DFT results

## amorphous multicomponent oxide with In, Ga and Zn cations in a mole ratio of 3:1:2, O atom (bonded to 1 In, 1 Ga and 1 Zn; 3.78 Å from the defect) at an O vacancy (charge 0; the missing O was bonded to 3 In; nearest metals In at 1.9 Å, In at 1.9 Å, In at 2.3 Å, Zn at 3.5 Å and Zn at 3.5 Å)
r2SCAN meta-GGA results
remark: not checked against measurements; a learned potential made the glass; with the core hole its sign may differ
ΔEB(O 1s, initial state) with respect to the pristine-film O average: 0.23 eV
initial-state ΔBE(O 1s) vs. the same atom without the defect: 0.03 eV

## amorphous multicomponent oxide with In, Ga and Zn cations in a mole ratio of 1:4:1, O atom (bonded to 1 In and 2 Ga; 2.69 Å from the defect) at an O vacancy holding two H (charge +2; as one H on metal and a hydroxyl; the missing O was bonded to 1 In, 1 Ga and 1 Zn; nearest metals Ga at 2.1 Å, Zn at 2.2 Å, In at 2.7 Å, Ga at 2.8 Å and Zn at 3.1 Å)
r2SCAN meta-GGA results
remark: not checked against measurements; a learned potential made the glass; without the cell's charged background, about 0.2 eV higher per unit of positive charge; with the core hole its sign may differ
ΔEB(O 1s, initial state) with respect to the pristine-film O average: 0.59 eV
initial-state ΔBE(O 1s) vs. the same atom without the defect: 0.44 eV

## amorphous In-Zn mixed oxide with a molar In-to-Zn ratio of 5:1, O atom (bonded to 3 In; 2.69 Å from the defect) at interstitial H (charge -1; as H on metal; nearest metals Zn at 1.7 Å, In at 2.2 Å, In at 2.4 Å, Zn at 3.1 Å and In at 3.1 Å)
r2SCAN meta-GGA results
remark: not checked against measurements; a learned potential made the glass; usually not the lowest form at this charge; includes a lasting rearrangement of the glass; without the cell's charged background, about 0.2 eV higher per unit of positive charge; with the core hole its sign may differ
ΔEB(O 1s, initial state) with respect to the pristine-film O average: -0.08 eV
initial-state ΔBE(O 1s) vs. the same atom without the defect: 0.03 eV

## amorphous In-Ga mixed oxide with a molar In-to-Ga ratio of 1:5, O atom (bonded to 3 Ga; 3.81 Å from the defect) at interstitial H (charge -1; as a hydroxyl; nearest metals Ga at 2.6 Å, In at 2.7 Å, Ga at 2.8 Å, Ga at 2.9 Å and Ga at 3.2 Å)
r2SCAN meta-GGA results
remark: not checked against measurements; a learned potential made the glass; metals trap two of the electrons, and in HSE06 such forms are almost never as stable as charge +1; includes a lasting rearrangement of the glass; without the cell's charged background, about 0.2 eV higher per unit of positive charge; with the core hole its sign may differ
ΔEB(O 1s, initial state) with respect to the pristine-film O average: -0.41 eV
initial-state ΔBE(O 1s) vs. the same atom without the defect: -0.20 eV

## amorphous multicomponent oxide with In, Ga and Zn cations in a mole ratio of 1:1:2, O atom (bonded to 2 In and 2 Zn; 3.15 Å from the defect) at an O vacancy holding one H (charge -1; as H on metal; the missing O was bonded to 1 In, 1 Ga and 1 Zn; nearest metals Ga at 1.7 Å, In at 2.2 Å, Zn at 2.4 Å, Zn at 3.1 Å and Zn at 3.2 Å)
r2SCAN meta-GGA results
remark: not checked against measurements; a learned potential made the glass; it may ionize in a larger cell; metals trap two of the electrons, and in HSE06 such forms are almost never as stable as charge +1; without the cell's charged background, about 0.2 eV higher per unit of positive charge; with the core hole its sign may differ
ΔEB(O 1s, initial state) with respect to the pristine-film O average: -0.02 eV
initial-state ΔBE(O 1s) vs. the same atom without the defect: 0.07 eV

## amorphous Ga-Zn oxide (Ga:Zn = 1:1), O atom (of a hydroxyl; neighbours Ga at 1.87 Å (which has 4 O), Zn at 2.04 Å (4 O); H at 0.967 Å; 0.97 Å from the defect) at an O vacancy holding two H (charge +2; as one H on metal and a hydroxyl; the missing O was bonded to 2 Ga and 1 Zn; nearest metals Zn at 1.7 Å, Ga at 1.8 Å, Ga at 3.0 Å, Ga at 3.1 Å and Ga at 3.6 Å)
r2SCAN meta-GGA results
remark: not checked against measurements; a learned potential made the glass; includes a lasting rearrangement of the glass; without the cell's charged background, about 0.2 eV higher per unit of positive charge; with the core hole its sign may differ
ΔEB(O 1s, initial state) with respect to the pristine-film O average: 0.74 eV
initial-state ΔBE(O 1s) vs. the same atom without the defect: 1.04 eV

## amorphous In-Ga-Zn oxide (In:Ga:Zn = 1:3:2), O atom (bonded to 2 In and 2 Ga; 4.00 Å from the defect) at interstitial H (charge -1; as a hydroxyl; nearest metals Zn at 2.6 Å, Zn at 2.7 Å, Ga at 2.7 Å, In at 2.8 Å and Ga at 2.9 Å)
r2SCAN meta-GGA results
remark: not checked against measurements; a learned potential made the glass; metals trap two of the electrons, and in HSE06 such forms are almost never as stable as charge +1; without the cell's charged background, about 0.2 eV higher per unit of positive charge; with the core hole its sign may differ
ΔEB(O 1s, initial state) with respect to the pristine-film O average: 0.56 eV
initial-state ΔBE(O 1s) vs. the same atom without the defect: -0.01 eV

## amorphous In-Ga mixed oxide with a molar In-to-Ga ratio of 3:1, O atom (bonded to 3 In; to 3 In and 1 Ga without the defect; 2.90 Å from the defect) at an O vacancy (charge 0; the missing O was bonded to 4 In; nearest metals In at 1.7 Å, In at 2.3 Å, In at 2.6 Å, In at 2.7 Å and Ga at 2.9 Å)
r2SCAN meta-GGA results
remark: not checked against measurements; a learned potential made the glass; it may ionize in a larger cell; with the core hole its sign may differ
ΔEB(O 1s, initial state) with respect to the pristine-film O average: -0.71 eV
initial-state ΔBE(O 1s) vs. the same atom without the defect: -0.26 eV

## amorphous multicomponent oxide with In, Ga and Zn cations in a mole ratio of 1:3:6, O atom (bonded to 1 Ga and 2 Zn; 3.33 Å from the defect) at an O vacancy (charge 0; the missing O was bonded to 1 Ga and 3 Zn; nearest metals Ga at 1.6 Å, Zn at 1.7 Å, Zn at 1.8 Å, Zn at 2.7 Å and Zn at 3.0 Å)
r2SCAN meta-GGA results
remark: not checked against measurements; a learned potential made the glass; with the core hole its sign may differ
ΔEB(O 1s, initial state) with respect to the pristine-film O average: 0.11 eV
initial-state ΔBE(O 1s) vs. the same atom without the defect: -0.09 eV

## amorphous In-Ga mixed oxide with a molar In-to-Ga ratio of 1:2, O atom (bonded to 1 In and 2 Ga; 3.49 Å from the defect) at an O vacancy holding one H (charge -1; as H on metal; the missing O was bonded to 3 Ga; nearest metals Ga at 1.6 Å, In at 2.2 Å, Ga at 2.3 Å, Ga at 2.9 Å and Ga at 3.4 Å)
r2SCAN meta-GGA results
remark: not checked against measurements; a learned potential made the glass; metals trap two of the electrons, and in HSE06 such forms are almost never as stable as charge +1; without the cell's charged background, about 0.2 eV higher per unit of positive charge; with the core hole its sign may differ
ΔEB(O 1s, initial state) with respect to the pristine-film O average: 0.06 eV
initial-state ΔBE(O 1s) vs. the same atom without the defect: 0.04 eV

## amorphous Ga-Zn mixed oxide with a molar Ga-to-Zn ratio of 5:1, O atom (bonded to 2 Ga and 1 Zn; 2.56 Å from the defect) at interstitial H (charge -1; as H on metal; nearest metals Ga at 1.5 Å, Ga at 2.5 Å, Ga at 2.8 Å, Ga at 2.9 Å and Ga at 2.9 Å)
r2SCAN meta-GGA results
remark: not checked against measurements; a learned potential made the glass; usually not the lowest form at this charge; includes a lasting rearrangement of the glass; without the cell's charged background, about 0.2 eV higher per unit of positive charge; with the core hole its sign may differ
ΔEB(O 1s, initial state) with respect to the pristine-film O average: -0.55 eV
initial-state ΔBE(O 1s) vs. the same atom without the defect: -0.10 eV

## amorphous In-Ga-Zn oxide (In:Ga:Zn = 2:1:3), O atom (bonded to 1 In, 1 Ga and 1 Zn; 3.98 Å from the defect) at two interstitial H from a split H2 (charge 0; as one H on metal and a hydroxyl; the metals nearest to either H are Zn at 1.7 Å, Zn at 1.8 Å, Zn at 2.2 Å, In at 2.6 Å and In at 2.8 Å)
r2SCAN meta-GGA results
remark: not checked against measurements; a learned potential made the glass; with the core hole its sign may differ
ΔEB(O 1s, initial state) with respect to the pristine-film O average: -0.53 eV
initial-state ΔBE(O 1s) vs. the same atom without the defect: -0.30 eV